rev-vdW-DF2 on r2SCAN+rVV10 geometries predicts that one Cl2 molecule on free-standing monolayer h-BN with a ten-atom hole (two fused rings) whose 8 rim atoms each carry one H (the relaxed defect's two sides differ, and one is called the upper) (remark: r2SCAN+rVV10 missed its lab check on the few such cases measured; bonds of the sheet break open; the molecule pulls one of the sheet's atoms from its place; HCl comes free of the sheet; one such state, which may not be the lowest) has an energy relative to the free gas (dissociated) of -2.52 eV.
RPBE-D3(0) on r2SCAN+rVV10 geometries predicts that one Ne atom on free-standing pristine monolayer 1H-WS2 (remark: r2SCAN+rVV10 missed its lab check on the few such cases measured; partly strain, at r2SCAN+rVV10's lattice constant) has a permeation transition-state energy relative to the gas phase of 9.41 eV, an energy barrier Eb for crossing the membrane from the physisorption well of 9.46 eV and an energy needed to climb from the intrapore minimum to the highest point on the way through of 0.020 eV.
HSE06-D3(BJ) on r2SCAN+rVV10 geometries predicts that one Ne atom on free-standing pristine monolayer 1H-WSe2 (remark: r2SCAN+rVV10 missed its lab check on the few such cases measured; partly strain, at r2SCAN+rVV10's lattice constant) has a permeation transition-state energy relative to the gas phase of 7.95 eV, an energy barrier Eb for crossing the membrane from the physisorption well of 7.98 eV and an energy needed to climb from the intrapore minimum to the highest point on the way through of 0.167 eV.
r2SCAN+rVV10 predicts that one H2 molecule on free-standing graphene with a divacancy whose 4 rim atoms are replaced by N (remark: r2SCAN+rVV10 missed its lab check on the few such cases measured; one such state, which may not be the lowest) has an energy relative to the free gas (dissociated and chemisorbed) of -3.17 eV.
RPBE-D3(0) on r2SCAN+rVV10 geometries gives one N2 molecule on free-standing monolayer 1H-MoS2 with one S vacancy in the upper face (remark: r2SCAN+rVV10 missed its lab check on the few such cases measured; one such state, which may not be the lowest) an energy relative to the free gas (chemisorbed) of 0.587 eV.
rev-vdW-DF2 on r2SCAN+rVV10 geometries gives one Ne atom on free-standing graphene with a divacancy (remark: r2SCAN+rVV10 missed its lab check on the few such cases measured; partly strain, at r2SCAN+rVV10's lattice constant) a permeation transition-state energy relative to the gas phase of 5.84 eV and an energy barrier Eb for crossing the membrane from the physisorption well of 5.88 eV.
r2SCAN+rVV10 gives one He atom on free-standing monolayer h-BN with a ten-atom hole (two fused rings) whose 8 rim atoms each carry one H (the relaxed defect's two sides differ, and one is called the upper) (remark: r2SCAN+rVV10 missed its lab check on the few such cases measured) a permeation transition-state energy relative to the gas phase of 0.061 eV, an adsorption energy (in its physisorption well on the upper side, negative if bound) of -0.012 eV and a barrier to pass through the sheet from its physisorption well on the upper side of 0.073 eV.